{"formula": "MoTiGeSi₃", "sg": "C2", "case": "(100) slab, slab thickness = 8.3 Å", "xc": "DFT (PBEsol)", "calculated VBM–CBM gap [eV]": 0.00}
{"formula": "Bi₃SbSe₂Te₄", "sg": "Cm", "xc": "PET-OMAD-S+D3(BJ) (machine-learned potential)", "B0 [GPa]": 44}
{"formula": "ordered HfSe₀.₇₅S₁.₂₅", "sg": "Cm", "case": "two-dimensional structure, thickness 1 layer", "xc": "DFT-LDA", "ionization energy [eV]": 6.06}
{"formula": "antiperovskite GaNi₃N", "xc": "DFT (PBE)", "density of states within about 0.4 eV of the Fermi energy [states/eV per atom]": 0.516}